Computed values

MgHgSe2 [No. 115]
functional: HSE03
remark: doubtful: it includes the strain energy of another functional's geometry
energy of mixing ΔE_mix (reference states: MgSe and HgSe, both in space group F-43m): 8.797 meV per atom